monoclinic HfO4Sn (space group P2_1/c, No. 14)
functional: MACE-MPA-0 (machine-learned potential)
formation energy from the elements: -2.73 eV/atom

tetragonal ordered Sn0.25Si0.25Ge0.5 (space group P-4m2, No. 115)
functional: vdW-DF-cx
formation energy from the elements: 0.07 eV/atom

cubic CsI6RbSn (space group F-43m, No. 216)
functional: PBEsol
formation energy from the elements: -1.10 eV/atom

HfCrN2 (space group P-6m2)
functional: PBE
formation energy from the elements: -0.77 eV/atom

orthorhombic Pd2Pt3RuSi3 (space group Amm2, No. 38)
functional: revTPSS
remark: doubtful: it includes the strain energy of another functional's geometry
formation energy from the elements: -0.65 eV/atom

orthorhombic HfN3Zr2 (space group Cmmm, No. 65)
functional: PBE
remark: doubtful: it includes the strain energy of another functional's geometry
formation energy from the elements: -1.78 eV/atom

PbTi2ZrO6 (space group R32)
functional: PBE
formation energy from the elements: -2.50 eV/atom

CaAl2HfO6 (space group Imm2)
functional: AM05
remark: doubtful: it includes the strain energy of another functional's geometry
formation energy from the elements: -3.25 eV/atom